Simulation summary

A copper atom occupying a gallium lattice site in GaP (charge -1, spin 1/2, about C1 symmetry, nucleus: P with 1 Cu at 2.29 Å and 3 Ga at 2.32 to 2.35 Å, 2.29 Å from the atom with the most spin) was studied in DD-PBE0 on HSE06 geometries, where its net spin on the atom (in its Voronoi cell) equals 0.054 electrons. The niobium–strontium complex (Nb_{Zr}–Sr_{Zr}) in monoclinic ZrO₂ (P2₁/c) (charge 0, spin 1/2, about C1 symmetry, nucleus: Nb with 7 O at 1.83 to 2.30 Å, part of the defect, 3.92 Å from the atom with the most spin) was studied in PBEsol on HSE06 geometries (remark: this charge is never the stable one), where its net spin on the atom (in its Voronoi cell) equals 0.000 electrons.